Simulation summary

BEEF-vdW run on HfAl2Ga in F222 (remark: doubtful) finished: extinction coefficient κ (λ = 589 nm) = 2.638
HSE06 run on ordered AgCl0.5Br0.5 in I-42d, (1 1 0) surface, 10.6 Å thick finished: electron affinity χ = 4.50 eV
LDA run on TeAsI in P21/m, sheet, 3L finished: valence band maximum below the vacuum level = 5.43 eV
WC run on Pb2CdSSe2 in I4mm, (1 0 0) surface, 8.4 Å thick (remark: doubtful: it includes the strain energy of another functional's geometry) finished: E_surf = 0.38 J/m²
PBEsol run on AgRhF4 in P21/c, neutral Ag antisite on the Rh site (AgRh), relative to the pure elements, supercell of 24 atoms (remark: doubtful) finished: E_f = 0.86 eV
N12 run on Nb6WIr in Amm2 finished: average DOS within approximately ±0.4 eV of the Fermi level = 0.749 states/eV per atom
PBEsol run on La3SO3 in R-3 finished: V/N = 20.4 Å^3/atom
r²SCAN run on Pb6Sn2Se7Te in Pm, Sb substituting for Se (site 4 of 7), 1 in 14 (remark: doubtful) finished: energy of substitution = 1.63 eV
PET-OMat-S (machine-learned potential) run on Fe12AlGa3 in Imm2 finished: E_form = -0.13 eV atom⁻¹
PBEsol run on CmCl3 in P63/m, (0001) surface, 6.2 Å thick finished: mean NN distance = 2.704 Å, film thickness t from the outermost nuclear positions = 4.494 Å, separation of the closest pair of atoms = 2.654 Å
r²SCAN run on Nb3MoN4 in P-6m2, neutral N vacancy (VN) (next to 6 Nb), 32-atom supercell finished: mean outward displacement of first-shell atoms from the defect site = -0.018 Å, largest displacement magnitude among host-lattice atoms = 0.042 Å
HSE06 run on Au5Cu6Zn in Immm, (0 0 1) surface, 5.9 Å thick finished: calculated E_gap = 0.00 eV
r2SCAN+D3(BJ) run on Cs2Rb2OBr2 in I4/mmm, S at the O position (SO), substitution level 1/5 (remark: doubtful: it includes the strain energy of another functional's geometry) finished: energy of substitution = 0.84 eV
TPSS run on cotunnite-type SnCl2 in Pnma, Al at the Sn position (AlSn), substitution level 1/8 finished: total magnetic moment per cell = 1 μB, maximum site-projected spin moment = 0.274 μB
r²SCAN run on LaNiO2 in P4/mmm, K substituting for La, 1 in 8 finished: cell parameter a = 3.924 Å, length of lattice vector c = 3.408 Å, mean distance between the dopant and its 8 nearest neighbours = 2.738 Å, ΔV/V (per-atom volumes) = -0.179 %
PBEsol run on V3Ru in Cmcm, (0 0 1) surface, 8.4 Å thick finished: vacuum work function = 4.75 eV
PBEsol run on CoNiGe4 in Fmmm, Al at the Ge position (AlGe), substitution level 1/16 finished: cell parameter a = 8.133 Å, unit-cell edge length b = 8.073 Å, length of lattice vector c = 10.14 Å, mean distance between the dopant and its 13 nearest neighbours = 2.776 Å, ΔV/V (per-atom volumes) = -0.283 %
r²SCAN run on Ca2Co3O8 in C2/m, Ru substituting for Co (site 1 of 2), 1 in 6 finished: average DOS within approximately ±0.4 eV of the Fermi level = 0.276 states/eV per atom, spin polarisation near the Fermi level = -88.07 %, total magnetic moment per cell = 7 μB, maximum site-projected spin moment = 1.750 μB
PBEsol run on GeSi3C in R-3m, neutral C antisite on the Ge site (CGe), 40-atom supercell finished: average DOS within approximately ±0.4 eV of the Fermi level = 0.197 states/eV per atom
HSE06+SOC run on ZrTe5 in Cmcm, Co at the Zr position (CoZr), substitution level 1/6 (remark: doubtful: the moment doesn't fit the electron count, so bands are partly filled on this k-mesh) finished: total magnetic moment per cell = 2.725 μB, maximum site-projected spin moment = 2.352 μB, maximum absolute local orbital moment = 0.130 μB
HSE12 run on Pd3Te2 in Ibam, (0 1 0) surface, 21.9 Å thick finished: average DOS within approximately ±0.2 eV of the Fermi level = 0.445 states/eV per atom
r2SCAN+rVV10 run on LaScPd10Ge4 in C2/m (remark: doubtful: it includes the strain energy of another functional's geometry) finished: energy relative to the composition-weighted average of ScPd5Ge2 and LaPd5Ge2 in their Immm forms = 3.385 meV/atom
r²SCAN run on Ti3Cu2O in P4132, (0 0 1) surface, 8.3 Å thick finished: average DOS within approximately ±0.2 eV of the Fermi level = 0.941 states/eV per atom
HSE06 run on Ta3Ru2Al in P4/mmm, (1 1 0) surface, 6.3 Å thick (remark: doubtful: it includes the strain energy of another functional's geometry) finished: E_surf = 2.36 J/m²
PBEsol run on MgSc4Ag5 in P4/mmm, (1 0 1) surface, 9.8 Å thick finished: E_surf = 1.48 J/m²
PBEsol run on SrPdIn in P-62m, (10-10) surface, 6.5 Å film finished: E_surf = 0.81 J/m²
r²SCAN run on chalcopyrite ZnSnP2, Pt at the Sn position (PtSn), substitution level 1/10 finished: energy of substitution = 1.19 eV
r²SCAN run on ZrSnSe4 in Imm2, sheet, 2 layers (remark: doubtful) finished: electron affinity χ = 5.33 eV
PET-OMat-S (machine-learned potential) run on Ti3Co2 in P4/mmm, (1 1 0) surface, 4.2 Å thick finished: E_surf = 1.60 J/m²
PET-OMat-S (machine-learned potential) run on SrS3 in Aea2, (100) surface, 13.5 Å film finished: E_surf = 0.25 J/m²
PBEsol run on LaCu2GaGe in P4/nmm, (1 0 0) surface, 6.3 Å thick (remark: doubtful) finished: average DOS within approximately ±0.2 eV of the Fermi level = 0.655 states/eV per atom
N12 run on Li3OsO4 in C2/m (remark: not the ground state; doubtful: it includes the strain energy of another functional's geometry) finished: E_form = -1.51 eV atom⁻¹